{"compound": "Sn2GePb5", "space_group": "P3m1", "system": "under uniaxial strain of -0.75% in the [0001] direction", "method": "GGA-PBEsol", "volume [Å³ per atom]": 37.0}